{"formula": "Ni₂GaS₃", "sg": "Cc", "xc": "r²SCAN", "magnetic moment per atom [μB/atom]": 0.0}
{"formula": "MnAlSn", "sg": "P4/nmm", "xc": "r²SCAN", "magnetic moment per atom [μB/atom]": 0.0}
{"formula": "gallium(III) telluride", "sg": "Cc", "xc": "HSEsol", "magnetic moment per atom [μB/atom]": 0.0}
{"formula": "Zn₄OSe₃", "sg": "P4̄3m", "xc": "r²SCAN", "magnetic moment per atom [μB/atom]": 0.0}
{"formula": "CuMn₂O₅", "sg": "C2/c", "xc": "r²SCAN+U", "magnetic moment per atom [μB/atom]": 0.6}
{"formula": "CdTi₃N₂", "sg": "P6₃/mmc", "xc": "r²SCAN", "magnetic moment per atom [μB/atom]": 0.0}
{"formula": "Pd6Au5Ge", "sg": "Immm", "xc": "r²SCAN", "magnetic moment per atom [μB/atom]": 0.0}
{"formula": "HfZrO4", "sg": "P21", "xc": "r²SCAN", "magnetic moment per atom [μB/atom]": 0.0}
{"formula": "CdAuO₂", "sg": "P1̄", "xc": "HSE06", "magnetic moment per atom [μB/atom]": 0.0}
{"formula": "Ta4BS5", "sg": "C2/m", "xc": "r²SCAN", "magnetic moment per atom [μB/atom]": 0.0}
{"formula": "Zn₂AsI", "sg": "I4̄2d", "xc": "HSE06", "magnetic moment per atom [μB/atom]": 0.0}
{"formula": "Y₆Ni₂Pt", "sg": "Immm", "xc": "r²SCAN", "magnetic moment per atom [μB/atom]": 0.0}